DFT results

Task: estimate the r2SCAN-D4/SMD//B3LYP-D4 result for the aqueous cleavage of the Si-O bond of Si(CH2SiH3)(OH)2-OSiH3 (a cluster model of a low-k film or a silane's monolayer) by H3PO4 (3 further explicit waters, etchant at 1 mol/L, associative path) (remark: this method missed its lab check).
Answer: G$_{rel}$ of the reactant complex (RC) at 25 °C, with the infinitely separated reactants set to zero 8.0 kJ mol⁻¹, ΔG‡(TS1) vs. separated reactants (Si–O formation, 25 °C) 57.5 kJ mol⁻¹, Gibbs free energy of the first intermediate (adduct) relative to the separated reactants at 25 °C 52.6 kJ mol⁻¹, G(TS2) − G(separated reactants) for H transfer at 25 °C 58.2 kJ mol⁻¹, second-intermediate free energy referenced to the free reactants (adduct, 25 °C) 61.0 kJ mol⁻¹ and Gibbs free energy at 25 °C of the 3rd activated complex (Si-O bond scission plus 2 hydrogen transfers) minus that of the isolated reactants 73.7 kJ mol⁻¹

Q: What does ωB97M-V/SMD//B3LYP-D4 give for the wet-etch step in which aqueous HF$_2$⁻ breaks the Si-Ge bond of the SiGe cluster model Si(SiH$_3$)$_2$(OH)-GeH$_3$ (3 additional explicit water molecules, 1 M etchant, associative mechanism) (remark: this method missed its lab check)?
A: The G$_{rel}$ of the reactant complex (RC) at 25 °C, with the infinitely separated reactants set to zero is 20.9 kJ mol⁻¹, the free energy of TS1 with respect to the isolated reactants at 25 °C (Si–F formation with 2 H transfers) is 49.3 kJ mol⁻¹, the Gibbs free energy of the first intermediate (adduct) relative to the separated reactants at 25 °C is 36.2 kJ mol⁻¹, the ΔG of the second intermediate vs. separated reactants (bond broken, new group bound to the center, 25 °C) is 42.3 kJ mol⁻¹ and the relative free energy of the product complex (PC) at 25 °C, with the sum of the isolated reactants set to zero is -78.8 kJ mol⁻¹.

Q: What does ωB97M-V/SMD//B3LYP-D4 give for HF$_2$⁻ attack on Si(SiH$_3$)$_3$-H (a cluster representing silicon) with Si–H cleavage in water (3 additional explicit water molecules, 1 M etchant, associative mechanism) (remark: this method missed its lab check)?
A: The G$_{rel}$ of the reactant complex (RC) at 25 °C, with the infinitely separated reactants set to zero is 27.9 kJ mol⁻¹, the free energy of TS1 with respect to the isolated reactants at 25 °C (Si–F formation with 2 H transfers) is 70.8 kJ mol⁻¹, the ΔG(INT) vs. separated reactants (adduct, 25 °C) is 62.2 kJ mol⁻¹, the free energy of the second transition state (Si–H bond breaking and hydrogen transfer) with respect to the isolated reactants at 25 °C is 83.4 kJ mol⁻¹ and the relative free energy of the product complex (PC) at 25 °C, with the sum of the isolated reactants set to zero is -33.2 kJ mol⁻¹.

Task: estimate the LC-ωPBE-D3(BJ)/SMD//B3LYP-D4 result for Si–O bond cleavage in the borosilicate glass cluster model SiF$_3$–OB(OH)$_3$⁻ by aqueous OH⁻ (3 additional explicit water molecules, 1 M etchant, associative mechanism) (remark: this method missed its lab check; continuum solvation is poor at so high a charge).
Answer: G$_{rel}$ of the reactant complex (RC) at 25 °C, with the infinitely separated reactants set to zero 40.3 kJ mol⁻¹, Gibbs free energy of the first transition state (Si-O bond formation and H transfer) relative to the separated reactants at 25 °C 55.1 kJ mol⁻¹, Gibbs free energy of the first intermediate (adduct) relative to the separated reactants at 25 °C -37.3 kJ mol⁻¹, G$_{rel}$(TS2) at 25 °C (Si–O bond making, isolated reactants = 0) 9.5 kJ mol⁻¹, second-intermediate free energy referenced to the free reactants (adduct, 25 °C) -1.6 kJ mol⁻¹ and free energy at 25 °C of the third activated complex (2 hydrogen transfers) with the separated reactants taken as zero 19.7 kJ mol⁻¹

Q: What does r2SCAN-D4/SMD//B3LYP-D4 give for the aqueous cleavage of the Si-O bond of SiH2(SiH3)-OH (a cluster model of silicon) by HF2⁻ (3 additional explicit water molecules, 1 M etchant, associative mechanism) (remark: this method missed its lab check)?
A: The G$_{rel}$ of the reactant complex (RC) at 25 °C, with the infinitely separated reactants set to zero is 13.0 kJ mol⁻¹, the ΔG‡(TS1) vs. separated reactants (Si–F formation, 25 °C) is 48.0 kJ mol⁻¹, the ΔG(INT) vs. separated reactants (adduct, 25 °C) is 28.0 kJ mol⁻¹, the free energy at 25 °C of the transition state TS2 for Si–O cleavage with 2-fold H transfer relative to the reactants at infinite separation is 35.6 kJ mol⁻¹ and the relative free energy of the product complex (PC) at 25 °C, with the sum of the isolated reactants set to zero is -3.6 kJ mol⁻¹.

Task: estimate the r2SCAN-D4/SMD//B3LYP-D4 result for the aqueous Si-Si bond oxidation reaction Si(SiH$_3$)$_2$(OH)-SiH$_3$ + H$_2$O$_2$ (cluster model of silicon) (1 M etchant, +2 explicit H2O, multi-step oxidation) (remark: this method missed its lab check).
Answer: G$_{rel}$ of the reactant complex (RC) at 25 °C, with the infinitely separated reactants set to zero 14.5 kJ mol⁻¹, ΔG(INT) vs. separated reactants (adduct, 25 °C) 74.2 kJ mol⁻¹, TS2 free energy relative to the sum of the isolated reactants (Si-O forms as Si-Si and O-O break with H transfer, T = 25 °C) 66.7 kJ mol⁻¹ and relative free energy of the product complex (PC) at 25 °C, with the sum of the isolated reactants set to zero -496.5 kJ mol⁻¹

Task: estimate the LC-ωPBE-D3(BJ)/SMD//B3LYP-D4 result for the Nb–N bond-breaking reaction of NbO(OH)₂-NHNbO(OH)₂ (a cluster representing an oxidized niobium nitride surface) with F⁻ in water (1 M etchant, 3 more waters treated explicitly, bond from the metal to the incoming group forms first) (remark: this method missed its lab check; includes the metal's uptake of water; the metal may hold too few waters; forms with a further bridge, which can be much lower, were left out).
Answer: G$_{rel}$ of the reactant complex (RC) at 25 °C, with the infinitely separated reactants set to zero -49.5 kJ mol⁻¹, ΔG‡(TS1) vs. separated reactants (Nb–F formation, 25 °C) -42.3 kJ mol⁻¹, ΔG of the intermediate vs. separated reactants (bond intact, new ligand other than H2O on the metal, 25 °C) -94.7 kJ mol⁻¹ and relative free energy of the product complex (PC) at 25 °C, with the sum of the isolated reactants set to zero -128.0 kJ mol⁻¹

Task: estimate the LC-ωPBE-D3(BJ)/SMD//B3LYP-D4 result for the aqueous oxidation of the Si-Si bond of Si(BH3⁻)(SiH3)(OH)-SiH3 (a cluster model of silicon with boron) by peracetic acid (oxidation by a one-step mechanism, 1 mol dm⁻³ etchant, 3 explicit water molecules added) (remark: this method missed its lab check).
Answer: G$_{rel}$ of the reactant complex (RC) at 25 °C, with the infinitely separated reactants set to zero 17.6 kJ mol⁻¹, Gibbs energy of the transition state relative to the separated reactants (2 Si-O bonds form, Si-Si breaks, O-O breaks and 5 H transfers, 25 °C) 131.3 kJ/mol and relative free energy of the product complex (PC) at 25 °C, with the sum of the isolated reactants set to zero -501.5 kJ mol⁻¹

Q: What does LC-ωPBE-D3(BJ)/SMD//B3LYP-D4 give for the wet-etch step in which aqueous HF$_2$⁻ breaks the Si-Ge bond of the SiGe cluster model SiH(GeH$_3$)$_2$-GeH$_3$ (3 additional explicit water molecules, 1 M etchant, associative mechanism) (remark: this method missed its lab check)?
A: The G$_{rel}$ of the reactant complex (RC) at 25 °C, with the infinitely separated reactants set to zero is 28.3 kJ mol⁻¹, the free energy of TS1 with respect to the isolated reactants at 25 °C (Si–F formation with 2 H transfers) is 79.5 kJ mol⁻¹, the Gibbs free energy of the first intermediate (adduct) relative to the separated reactants at 25 °C is 72.3 kJ mol⁻¹, the ΔG of the second intermediate vs. separated reactants (bond broken, new group bound to the center, 25 °C) is 110.6 kJ mol⁻¹, the ΔG‡ of TS3 for Si–F formation with H transfer at 25 °C, measured from the separated reactants is 116.1 kJ mol⁻¹ and the Gibbs energy at 25 °C of the third reaction intermediate (bond broken, new group bonded to the center) minus that of the separated reactants is 112.7 kJ mol⁻¹.

Task: estimate the r2SCAN-D4/SMD//B3LYP-D4 result for the aqueous cleavage of the In-O bond of In(OH)2(H2O)-OSn(OH)3 (a cluster model of an oxide of In, Ga, Zn or Sn, such as IGZO or ITO) by HCl (3 further explicit waters, etchant at 1 mol/L, its parts already together, a path on which the metal first binds the new group) (remark: this method missed its lab check; includes the metal's uptake of water; the metal may hold too few waters; forms with a further bridge, which can be much lower, were left out).
Answer: G$_{rel}$ of the reactant complex (RC) at 25 °C, with the infinitely separated reactants set to zero -128.5 kJ mol⁻¹, ΔG‡(TS1) vs. separated reactants (In–Cl formation, 25 °C) -94.1 kJ mol⁻¹, ΔG of the intermediate vs. separated reactants (bond intact, new ligand other than H2O on the metal, 25 °C) -149.8 kJ mol⁻¹, G$_{rel}$(TS2) at 25 °C (In–O bond rupture, isolated reactants = 0) -110.7 kJ mol⁻¹ and relative free energy of the product complex (PC) at 25 °C, with the sum of the isolated reactants set to zero -114.5 kJ mol⁻¹

Task: estimate the ωB97M-V/SMD//B3LYP-D4 result for the neutral aqueous hydrolysis of SiH(SiH$_3$)$_2$-H (a molecular model of silicon) at the Si–H bond (no further explicit waters, etchant at 1 mol/L, direct path with no adduct) (remark: this method missed its lab check).
Answer: G$_{rel}$ of the reactant complex (RC) at 25 °C, with the infinitely separated reactants set to zero 10.6 kJ mol⁻¹, transition-state Gibbs energy with respect to the separated reactants at 25 °C (Si-O bond forming, Si-H bond breaking, hydrogen transfer) 179.6 kJ mol⁻¹ and relative free energy of the product complex (PC) at 25 °C, with the sum of the isolated reactants set to zero -29.2 kJ mol⁻¹

Q: What does ωB97M-V/C-PCM//B3LYP-D4 give for ClO⁻ oxidation of the germanium–hydrogen bond of GeH(GeH$_3$)$_2$-H, a cluster representing germanium, in aqueous medium (oxidation by a one-step mechanism, 1 mol dm⁻³ etchant, 3 explicit water molecules added) (remark: this method missed its lab check)?
A: The G$_{rel}$ of the reactant complex (RC) at 25 °C, with the infinitely separated reactants set to zero is 43.1 kJ mol⁻¹, the Gibbs energy of the transition state relative to the separated reactants (Ge-O forms, H-O forms, Ge-H breaks and O-Cl breaks, 25 °C) is 136.4 kJ/mol and the relative free energy of the product complex (PC) at 25 °C, with the sum of the isolated reactants set to zero is -313.1 kJ mol⁻¹.

Task: estimate the PBE0-D3(BJ)/SMD//B3LYP-D4 result for the aqueous cleavage of the Si-F bond of Si(OSiH3)(OH)2-F (a cluster model of fluorinated SiO2) by OH⁻ (3 further explicit waters, etchant at 1 mol/L, associative path) (remark: this method missed its lab check).
Answer: G$_{rel}$ of the reactant complex (RC) at 25 °C, with the infinitely separated reactants set to zero -27.1 kJ mol⁻¹, free energy of TS1 with respect to the isolated reactants at 25 °C (Si–O formation with 2 H transfers) 26.6 kJ mol⁻¹, ΔG(INT) vs. separated reactants (adduct, 25 °C) -19.5 kJ mol⁻¹, G$_{rel}$(TS2) at 25 °C (Si–F bond rupture, isolated reactants = 0) -9.2 kJ mol⁻¹ and relative free energy of the product complex (PC) at 25 °C, with the sum of the isolated reactants set to zero -44.3 kJ mol⁻¹

Task: estimate the ωB97M-V/SMD//B3LYP-D4 result for Si–Si scission by aqueous NH$_4$⁺/HF$_2$⁻ in Si(SiH$_3$)$_2$(OH)-SiH$_3$ (Si cluster model) (microsolvated by 3 additional H2O, c(preassociated etchant) = 1 mol/L, associative path) (remark: this method missed its lab check).
Answer: G$_{rel}$ of the reactant complex (RC) at 25 °C, with the infinitely separated reactants set to zero 25.4 kJ mol⁻¹, ΔG‡(TS1) vs. separated reactants (Si–F formation, 25 °C) 62.7 kJ mol⁻¹, ΔG(INT) vs. separated reactants (adduct, 25 °C) 33.2 kJ mol⁻¹, G(TS2) − G(separated reactants) for Si–Si cleavage with H transfer at 25 °C 87.5 kJ mol⁻¹ and relative free energy of the product complex (PC) at 25 °C, with the sum of the isolated reactants set to zero -74.7 kJ mol⁻¹

Q: What does LC-ωPBE-D3(BJ)/SMD//B3LYP-D4 give for Si-O bond scission in Si(OH)$_3$-OSn(OH)$_3$ (Sn silicate cluster model) by aqueous F⁻ (3 additional explicit water molecules, 1 M etchant, associative mechanism) (remark: this method missed its lab check; includes the metal's uptake of water; the metal may hold too few waters; forms with a further bridge, which can be much lower, were left out)?
A: The G$_{rel}$ of the reactant complex (RC) at 25 °C, with the infinitely separated reactants set to zero is -47.8 kJ mol⁻¹, the ΔG‡(TS1) vs. separated reactants (Si–F formation, 25 °C) is 5.9 kJ mol⁻¹, the Gibbs free energy of the first intermediate (adduct) relative to the separated reactants at 25 °C is 2.4 kJ mol⁻¹, the G(TS2, 2 H transfers) − G(separated reactants) at 25 °C is 12.3 kJ mol⁻¹, the second-intermediate free energy referenced to the free reactants (adduct, 25 °C) is -20.7 kJ mol⁻¹ and the ΔG‡ for Si-O bond cleavage via TS3 measured from the separated reactants at 25 °C is -6.6 kJ mol⁻¹.

Task: estimate the r2SCAN-D4/SMD//B3LYP-D4 result for the wet-etch step in which aqueous OH⁻ breaks the In-O bond of the In$_2$O$_3$ cluster model InF$_2$(H$_2$O)-OIn(OH)$_2$(H$_2$O) (with 3 extra water molecules treated explicitly, 1 mol L⁻¹ etchant, via hydrolysis) (remark: this method missed its lab check; includes the metal's uptake of water; the metal may hold too few waters; forms with a further bridge, which can be much lower, were left out).
Answer: G$_{rel}$ of the reactant complex (RC) at 25 °C, with the infinitely separated reactants set to zero -107.5 kJ mol⁻¹, Gibbs free energy of activation for In–O bond cleavage at 25 °C relative to the separated reactants -68.1 kJ mol⁻¹ and relative free energy of the product complex (PC) at 25 °C, with the sum of the isolated reactants set to zero -76.9 kJ mol⁻¹

Task: estimate the LC-ωPBE-D3(BJ)/SMD//B3LYP-D4 result for the aqueous cleavage of the Si-N bond of Si(NH2)3-NHCH3 (a cluster model of SiCN) by F⁻ (3 further explicit waters, etchant at 1 mol/L, associative path) (remark: this method missed its lab check).
Answer: G$_{rel}$ of the reactant complex (RC) at 25 °C, with the infinitely separated reactants set to zero 28.8 kJ mol⁻¹, ΔG‡(TS1) vs. separated reactants (Si–F formation, 25 °C) 80.3 kJ mol⁻¹, Gibbs free energy of the first intermediate (adduct) relative to the separated reactants at 25 °C 62.2 kJ mol⁻¹, second-intermediate free energy referenced to the free reactants (adduct, 25 °C) 38.6 kJ mol⁻¹, ΔG‡ for Si-N bond cleavage via TS3 measured from the separated reactants at 25 °C 65.3 kJ mol⁻¹ and relative free energy of the product complex (PC) at 25 °C, with the sum of the isolated reactants set to zero 10.9 kJ mol⁻¹

Task: estimate the r2SCAN-D4/SMD//B3LYP-D4 result for the aqueous cleavage of the Si-O bond of SiF3-OSi(CH3)3 (a cluster model of a silylated oxide or low-k film) by water (helped by H3PO4) (3 additional explicit water molecules, 1 M etchant, associative mechanism) (remark: this method missed its lab check).
Answer: G$_{rel}$ of the reactant complex (RC) at 25 °C, with the infinitely separated reactants set to zero 27.5 kJ mol⁻¹, ΔG‡(TS1) vs. separated reactants (Si–O formation, 25 °C) 45.4 kJ mol⁻¹, Gibbs free energy of the first intermediate (adduct) relative to the separated reactants at 25 °C 19.5 kJ mol⁻¹, second-intermediate free energy referenced to the free reactants (adduct, 25 °C) 15.9 kJ mol⁻¹, G(TS3, H transfer) − G(isolated reactants) at 25 °C 34.6 kJ mol⁻¹ and relative Gibbs energy of intermediate 3 (adduct, 25 °C, separated reactants = 0) 38.9 kJ mol⁻¹

Q: What does ωB97M-V/C-PCM//B3LYP-D4 give for HF-induced Si–Si bond scission in the silicon model cluster Si(SiH$_3$)$_2$(OH)–SiH$_3$ in the aqueous phase (2 additional explicit water molecules, 1 M etchant, associative mechanism) (remark: this method missed its lab check)?
A: The G$_{rel}$ of the reactant complex (RC) at 25 °C, with the infinitely separated reactants set to zero is 24.3 kJ mol⁻¹, the free energy of TS1 with respect to the isolated reactants at 25 °C (Si–F formation with 2 H transfers) is 82.5 kJ mol⁻¹, the ΔG(INT) vs. separated reactants (adduct, 25 °C) is 79.8 kJ mol⁻¹, the Gibbs free energy of TS2 (Si–Si cleavage with 2 H transfers) relative to the separated reactants at 25 °C is 120.6 kJ mol⁻¹ and the relative free energy of the product complex (PC) at 25 °C, with the sum of the isolated reactants set to zero is -83.7 kJ mol⁻¹.

Task: estimate the LC-ωPBE-D3(BJ)/SMD//B3LYP-D4 result for the cleavage of the Al–Sb bond by HBr in water for the Al(OH)$_2$(H$_2$O)-SbH$_2$ cluster model of AlSb (3 additional explicit water molecules, 1 M preassociated etchant, incoming ligand binds to the metal first) (remark: this method missed its lab check; includes the metal's uptake of water; the metal may hold too few waters).
Answer: G$_{rel}$ of the reactant complex (RC) at 25 °C, with the infinitely separated reactants set to zero -15.2 kJ mol⁻¹, ΔG‡(TS1) vs. separated reactants (Al–Br formation, 25 °C) -6.5 kJ mol⁻¹, ΔG(INT1) at 25 °C relative to separated reactants (scissile bond intact, incoming non-water ligand coordinated to the metal) -16.0 kJ mol⁻¹, G$_{rel}$(TS2) at 25 °C (Al–Sb bond rupture, isolated reactants = 0) 27.1 kJ mol⁻¹, Gibbs energy of the second intermediate relative to the separated reactants (with the bond broken and a new group other than water on the metal, 25 °C) -0.7 kJ/mol and G(TS3, H transfer) − G(isolated reactants) at 25 °C -0.9 kJ mol⁻¹

Q: What does LC-ωPBE-D3(BJ)/SMD//B3LYP-D4 give for the aqueous cleavage of the Si-Si bond of SiH(GeH3)(SiH3)-SiH3 (a cluster model of SiGe) by F⁻ (3 further explicit waters, etchant at 1 mol/L, associative path) (remark: this method missed its lab check)?
A: The G$_{rel}$ of the reactant complex (RC) at 25 °C, with the infinitely separated reactants set to zero is 37.2 kJ mol⁻¹, the ΔG‡(TS1) vs. separated reactants (Si–F formation, 25 °C) is 67.2 kJ mol⁻¹, the Gibbs free energy of the first intermediate (adduct) relative to the separated reactants at 25 °C is 63.6 kJ mol⁻¹, the ΔG of the second intermediate vs. separated reactants (bond broken, new group bound to the center, 25 °C) is 129.0 kJ mol⁻¹, the ΔG‡ of TS3 for Si–O formation with H transfer at 25 °C, measured from the separated reactants is 131.9 kJ mol⁻¹ and the relative free energy of the product complex (PC) at 25 °C, with the sum of the isolated reactants set to zero is 5.0 kJ mol⁻¹.

Q: What does ωB97M-V/C-PCM//B3LYP-D4 give for the aqueous cleavage of the In-N bond of [In(OH)3-NH2]⁻ (a cluster model of InN in an alkali) by HF with H3O⁺ (3 further explicit waters, etchant at 1 mol/L, its parts already together, a path on which the metal first binds the new group) (remark: this method missed its lab check; includes the metal's uptake of water; the metal may hold too few waters)?
A: The G$_{rel}$ of the reactant complex (RC) at 25 °C, with the infinitely separated reactants set to zero is -192.3 kJ mol⁻¹, the ΔG‡(TS1) vs. separated reactants (In–F formation, 25 °C) is -159.4 kJ mol⁻¹, the ΔG of the intermediate vs. separated reactants (bond intact, new ligand other than H2O on the metal, 25 °C) is -208.5 kJ mol⁻¹, the G$_{rel}$(TS2) at 25 °C (In–N bond rupture, isolated reactants = 0) is -158.9 kJ mol⁻¹ and the relative free energy of the product complex (PC) at 25 °C, with the sum of the isolated reactants set to zero is -183.1 kJ mol⁻¹.

Task: estimate the PBE0-D3(BJ)/SMD//B3LYP-D4 result for the aqueous cleavage of the Si-O bond of SiF2-O in the ring SiF2O(SiH2O)3 (a cluster model of SiO2) by HF with H3O⁺ (microsolvated by 3 additional H2O, c(preassociated etchant) = 1 mol/L, associative path) (remark: this method missed its lab check).
Answer: G$_{rel}$ of the reactant complex (RC) at 25 °C, with the infinitely separated reactants set to zero 34.4 kJ mol⁻¹, Gibbs free energy of the first transition state (Si-F bond formation and H transfer) relative to the separated reactants at 25 °C 60.1 kJ mol⁻¹, Gibbs free energy of the first intermediate (adduct) relative to the separated reactants at 25 °C 47.6 kJ mol⁻¹, second-intermediate free energy referenced to the free reactants (adduct, 25 °C) 52.8 kJ mol⁻¹, relative Gibbs energy of intermediate 3 (adduct, 25 °C, separated reactants = 0) 58.7 kJ mol⁻¹ and relative free energy of the product complex (PC) at 25 °C, with the sum of the isolated reactants set to zero 48.0 kJ mol⁻¹

Q: What does ωB97M-V/SMD//B3LYP-D4 give for the aqueous-phase reaction SiH(GeH$_3$)$_2$-SiH$_3$ + F⁻ (Si–Si cleavage, SiGe cluster model) (3 additional explicit water molecules, 1 M etchant, associative mechanism) (remark: this method missed its lab check)?
A: The G$_{rel}$ of the reactant complex (RC) at 25 °C, with the infinitely separated reactants set to zero is 37.0 kJ mol⁻¹, the Gibbs free energy of the first intermediate (adduct) relative to the separated reactants at 25 °C is 49.8 kJ mol⁻¹, the ΔG of the second intermediate vs. separated reactants (bond broken, new group bound to the center, 25 °C) is 100.8 kJ mol⁻¹, the ΔG‡ of TS3 for Si–O formation with H transfer at 25 °C, measured from the separated reactants is 111.6 kJ mol⁻¹ and the relative free energy of the product complex (PC) at 25 °C, with the sum of the isolated reactants set to zero is -23.8 kJ mol⁻¹.

Q: What does ωB97M-V/C-PCM//B3LYP-D4 give for the aqueous cleavage of the Si-O bond of C6H18O3Si3 (SMILES C[Si]1(C)O[Si](C)(C)[O:2][Si:1](C)(C)O1, between its mapped atoms) by acid hydrolysis with H3O⁺ (3 further explicit waters, etchant at 1 mol/L, associative path) (remark: this method missed its lab check; probably too high, as the hydronium must stay beside the bond)?
A: The G$_{rel}$ of the reactant complex (RC) at 25 °C, with the infinitely separated reactants set to zero is 42.4 kJ mol⁻¹, the Gibbs free energy of the first transition state (Si-O bond formation and H transfer) relative to the separated reactants at 25 °C is 91.9 kJ mol⁻¹, the Gibbs free energy of the first intermediate (adduct) relative to the separated reactants at 25 °C is 86.2 kJ mol⁻¹, the second-intermediate free energy referenced to the free reactants (adduct, 25 °C) is 85.2 kJ mol⁻¹, the Gibbs free energy ΔG at 25 °C of the second transition state, in which the Si–O bond breaks and H is transferred, referenced to infinitely separated reactants is 87.1 kJ mol⁻¹ and the relative free energy of the product complex (PC) at 25 °C, with the sum of the isolated reactants set to zero is 52.8 kJ mol⁻¹.

Q: What does LC-ωPBE-D3(BJ)/SMD//B3LYP-D4 give for the wet-etch step in which aqueous OH⁻ breaks the Si-O bond of the SiO$_2$ cluster model SiF$_3$-OSiH$_3$ (3 additional explicit water molecules, 1 M etchant, associative mechanism) (remark: this method missed its lab check)?
A: The G$_{rel}$ of the reactant complex (RC) at 25 °C, with the infinitely separated reactants set to zero is 35.8 kJ mol⁻¹, the Gibbs free energy of the first intermediate (adduct) relative to the separated reactants at 25 °C is -72.6 kJ mol⁻¹, the G$_{rel}$(TS2) at 25 °C (Si–O bond making, isolated reactants = 0) is -45.1 kJ mol⁻¹, the second-intermediate free energy referenced to the free reactants (adduct, 25 °C) is -47.0 kJ mol⁻¹, the free energy at 25 °C of the third activated complex (2 hydrogen transfers) with the separated reactants taken as zero is -10.1 kJ mol⁻¹ and the relative Gibbs energy of intermediate 3 (adduct, 25 °C, separated reactants = 0) is -27.2 kJ mol⁻¹.

Task: estimate the PBE0-D3(BJ)/SMD//B3LYP-D4 result for the oxidation of the Ga–P bond in Ga(OH)$_2$(H$_2$O)-PH$_2$ (a cluster model of GaP) by aqueous H$_2$O$_2$ in the presence of H$_3$O⁺ (stepwise oxidation by 1 molar preassociated etchant with 3 added explicit waters) (remark: this method missed its lab check; includes the metal's uptake of water; the metal may hold too few waters).
Answer: G$_{rel}$ of the reactant complex (RC) at 25 °C, with the infinitely separated reactants set to zero -42.8 kJ mol⁻¹, Gibbs energy of the first transition state relative to the separated reactants (P-O forms, O-O breaks and 2 H transfers, 25 °C) 46.5 kJ/mol, Gibbs energy of the first intermediate relative to the separated reactants (with the bond whole and no new group other than water on the metal after the oxidant has split, 25 °C) -361.9 kJ/mol, G(TS2) − G(separated reactants) for H transfer at 25 °C -361.3 kJ mol⁻¹, Gibbs energy of the second intermediate relative to the separated reactants (with the bond whole and no new group other than water on the metal after the oxidant has split, 25 °C) -369.8 kJ/mol and Gibbs energy of the third activated complex (Ga-O bond forming) minus the summed Gibbs energies of the individual reactants at 25 °C -349.0 kJ mol⁻¹

Q: What does r2SCAN-D4/SMD//B3LYP-D4 give for the aqueous cleavage of the Si-C bond of Si(OSiH3)3-CH3 (a cluster model of a low-k organosilicate) by acid hydrolysis with H3O⁺ (3 further explicit waters, etchant at 1 mol/L, direct path with no adduct) (remark: this method missed its lab check; probably too high, as the hydronium must stay beside the bond)?
A: The G$_{rel}$ of the reactant complex (RC) at 25 °C, with the infinitely separated reactants set to zero is 37.3 kJ mol⁻¹, the Gibbs energy of the transition state relative to the separated reactants (Si-O forms, Si-C breaks and 3 H transfers, 25 °C) is 191.1 kJ/mol and the relative free energy of the product complex (PC) at 25 °C, with the sum of the isolated reactants set to zero is -45.0 kJ mol⁻¹.

Task: estimate the ωB97M-V/SMD//B3LYP-D4 result for the breaking of the germanium-germanium bond in GeH(GeH$_3$)$_2$-GeH$_3$ (a molecular model of germanium) by the HF$_2$⁻ ion in water (3 more waters included explicitly, 1 mol dm⁻³ etchant, proceeds directly with no adduct) (remark: this method missed its lab check).
Answer: G$_{rel}$ of the reactant complex (RC) at 25 °C, with the infinitely separated reactants set to zero 26.7 kJ mol⁻¹, Gibbs energy of the transition state relative to the separated reactants (Ge-F forms, Ge-Ge breaks and H transfer, 25 °C) 156.3 kJ/mol and relative free energy of the product complex (PC) at 25 °C, with the sum of the isolated reactants set to zero 39.3 kJ mol⁻¹

Q: What does ωB97M-V/C-PCM//B3LYP-D4 give for ethylenediamine-mediated aqueous Si–N bond hydrolysis in the Si(OH)$_3$-NHSiH$_3$ cluster model of SiN_x (3 additional explicit water molecules, 1 M etchant, associative mechanism) (remark: this method missed its lab check)?
A: The G$_{rel}$ of the reactant complex (RC) at 25 °C, with the infinitely separated reactants set to zero is 6.9 kJ mol⁻¹, the Gibbs free energy of the first transition state (Si-O bond formation and H transfer) relative to the separated reactants at 25 °C is 50.7 kJ mol⁻¹, the Gibbs free energy of the first intermediate (adduct) relative to the separated reactants at 25 °C is 39.4 kJ mol⁻¹, the G(TS2) − G(separated reactants) for H transfer at 25 °C is 67.1 kJ mol⁻¹, the second-intermediate free energy referenced to the free reactants (adduct, 25 °C) is 25.1 kJ mol⁻¹ and the ΔG‡ for Si-N bond cleavage via TS3 measured from the separated reactants at 25 °C is 24.8 kJ mol⁻¹.

Q: What does PBE0-D3(BJ)/SMD//B3LYP-D4 give for the aqueous cleavage of the Si-N bond of Si(NHSiH3)2F-NHSiH3 (a cluster model of silicon nitride) by NH2O⁻ (3 further explicit waters, etchant at 1 mol/L, associative path) (remark: this method missed its lab check)?
A: The G$_{rel}$ of the reactant complex (RC) at 25 °C, with the infinitely separated reactants set to zero is 12.2 kJ mol⁻¹, the Gibbs free energy of the first intermediate (adduct) relative to the separated reactants at 25 °C is -12.8 kJ mol⁻¹, the second-intermediate free energy referenced to the free reactants (adduct, 25 °C) is 30.6 kJ mol⁻¹, the ΔG‡ for Si-N bond cleavage via TS3 measured from the separated reactants at 25 °C is 44.6 kJ mol⁻¹ and the relative free energy of the product complex (PC) at 25 °C, with the sum of the isolated reactants set to zero is -42.8 kJ mol⁻¹.

Q: What does ωB97M-V/C-PCM//B3LYP-D4 give for the wet-etch step in which aqueous HF$_2$⁻ breaks the Si-O bond of the SiO$_2$ cluster model SiF$_3$-OSi(OH)$_2$F (3 additional explicit water molecules, 1 M etchant, associative mechanism) (remark: this method missed its lab check)?
A: The G$_{rel}$ of the reactant complex (RC) at 25 °C, with the infinitely separated reactants set to zero is -1.1 kJ mol⁻¹, the Gibbs free energy of the first transition state (Si-F bond formation and H transfer) relative to the separated reactants at 25 °C is 4.8 kJ mol⁻¹, the Gibbs free energy of the first intermediate (adduct) relative to the separated reactants at 25 °C is -34.8 kJ mol⁻¹, the ΔG(separated reactants → TS2) for Si–F bond formation with transfer of H at 25 °C is -10.0 kJ mol⁻¹, the second-intermediate free energy referenced to the free reactants (adduct, 25 °C) is -33.0 kJ mol⁻¹ and the relative Gibbs energy of intermediate 3 (adduct, 25 °C, separated reactants = 0) is -48.5 kJ mol⁻¹.